With AM05, we obtain for MoAl in P4/mmm a V/N of 15.0 Å^3/atom.